First-principles data

Crystal & Space group & Method & Atomic volume [A^3/atom] \\
\hline
C₇H₁₅F₆N₂O₂P & P2₁, no. 4 & r²SCAN+rVV10 & 8 \\
Mg1 Sc1 Te3 Tl1 & P2₁/m, no. 11 & r²SCAN+rVV10 & 32 \\
Al1 Ga1 S3 & C2/m, no. 12 & r²SCAN+rVV10 & 21 \\
As5 La7 P1 & Cmcm, no. 63 & r²SCAN+rVV10 & 30 \\
Br5 Cd2 Cl2 Cs3 & I4/mmm, no. 139 & r²SCAN+rVV10 & 35 \\
Ca1 K2 Pa1 Se4 & P2/m, no. 10 & r²SCAN+rVV10 & 30 \\
Ir1 Sr2 Zn2 & C2/m, no. 12 & DFT-r2SCAN & 26 \\
Ir1 Sc2 Y1 & Pnma, no. 62 & DFT-r2SCAN & 23 \\
Br2 H1 La1 O1 & P2₁/m, no. 11 & r²SCAN+rVV10 & 21 \\
Au2 Mg3 Pb1 & P4/mmm, no. 123 & DFT-r2SCAN & 20 \\
Ca2 Ge2 Pt1 Si1 & Fmmm, no. 69 & DFT-r2SCAN & 22 \\
TaNb6Pd & I4/mmm & DFT-r2SCAN & 18 \\